Simulation summary

Within PET-OMAD-S+D3(BJ) (machine-learned potential), a (001)-oriented InN₃Sc₂ surface (space group No. 63) (4.5 Å film) is found to have a specific surface energy of 1.6 J m-2. a (101̄0)-oriented Au₃GeSc₄ surface (space group No. 166) (6.8 Å film) was studied in PBEsol, where its specific surface energy equals 1.3 J m-2. a (001)-oriented Cu₃La₃Ni surface (space group No. 12) (14.5 Å film) was studied in SOGGA (remark: doubtful: it includes the strain energy of another functional's geometry), where its specific surface energy equals 1.1 J m-2. The (010) surface of K2AuAgO4 (space group Amm2) (10.7 Å film) was studied in LDA (remark: doubtful: it includes the strain energy of another functional's geometry), where its specific surface energy equals 0.3 J m-2. Within r²SCAN+SOC, a (010)-oriented GeS₅Sc₆ surface (space group No. 12) (11.0 Å film) is found to have a specific surface energy of 1.1 J m-2. The (010) surface of AgZnGaTe3 (space group Cm) (10.8 Å film) was studied in AM05 (remark: doubtful: it includes the strain energy of another functional's geometry), where its specific surface energy equals 0.3 J m-2. a (010)-oriented N₂OTi₂ surface (space group No. 36) (9.0 Å film) was studied in LDA (remark: doubtful: it includes the strain energy of another functional's geometry), where its specific surface energy equals 1.6 J m-2. Within PBEsol, a (010)-oriented CoN₃Ra surface (space group No. 12) (4.5 Å film) is found to have a specific surface energy of 0.4 J m-2. Within EAM (force field), a (112̄0)-oriented CoNiPd₂ surface (space group No. 160) (4.0 Å film) is found to have a specific surface energy of 1.9 J m-2. a (100)-oriented Ca₄PbTe₅ surface (space group No. 139) (4.5 Å film) was studied in r²SCAN, where its specific surface energy equals 0.5 J m-2. a (101)-oriented AuBaMg surface (space group No. 129) (11.9 Å film) was studied in PBEsol, where its specific surface energy equals 0.7 J m-2. Within optB88-vdW, a (100)-oriented SiTaZr surface (space group No. 129) (9.5 Å film) (remark: doubtful: it includes the strain energy of another functional's geometry) is found to have a specific surface energy of 2.5 J m-2. a (110)-oriented CoH₆Rb₃ surface (space group No. 225) (6.0 Å film) was studied in MACE-MPA-0 (machine-learned potential), where its specific surface energy equals 0.2 J m-2. Within PBEsol, a (100)-oriented Al₂SrTe₄ surface (space group No. 97) (12.3 Å film) is found to have a specific surface energy of 0.2 J m-2. a (110)-oriented MoNb₃Ru surface (space group No. 63) (8.7 Å film) was studied in r²SCAN+SOC, where its specific surface energy equals 2.8 J m-2. Within TM, the (100) surface of Zr2CSi (space group Pmn21) (9.6 Å film) (remark: doubtful: it includes the strain energy of another functional's geometry) is found to have a specific surface energy of 1.8 J m-2. a (110)-oriented As₂LaU surface (space group No. 123) (5.9 Å film) was studied in r²SCAN (remark: doubtful: it includes the strain energy of another functional's geometry), where its specific surface energy equals 0.6 J m-2. The (110) surface of AuCuSi (space group F-43m) (4.0 Å film) was studied in SevenNet-0 (machine-learned potential), where its specific surface energy equals 0.6 J m-2. Within PBEsol, a (110)-oriented HfRu₄Zr₅ surface (space group No. 123) (9.1 Å film) is found to have a specific surface energy of 2.1 J m-2. a (100)-oriented Ag₂Al surface (space group No. 129) (10.0 Å film) was studied in r²SCAN+rVV10, where its specific surface energy equals 1.3 J m-2. a (100)-oriented CuGeSiTi surface (space group No. 129) (10.8 Å film) was studied in LDA (remark: doubtful: it includes the strain energy of another functional's geometry), where its specific surface energy equals 2.2 J m-2. a (001)-oriented Ge₃MgSr surface (space group No. 63) (4.0 Å film) was studied in HSEsol (remark: doubtful: it includes the strain energy of another functional's geometry), where its specific surface energy equals 0.8 J m-2. a (112̄0)-oriented Cd₄MgS₃Se₂ surface (space group No. 160) (4.2 Å film) was studied in r²SCAN, where its specific surface energy equals 0.4 J m-2. Within AM05, the (010) surface of Cs2K2OsO4 (space group C2/m) (12.8 Å film) (remark: doubtful: it includes the strain energy of another functional's geometry) is found to have a specific surface energy of 0.4 J m-2.